Calculated properties

LaBiV2O8 (I-4m2) was studied in r2SCAN+SOC, where its valence-band spin splitting equals 23 meV and its spin-splitting energy ΔE (CB) equals 58 meV. Within r2SCAN, Pd8As (I4/mmm) is found to have a real part of the dielectric function at 633 nm of -16 and an ε″(633 nm) of 21.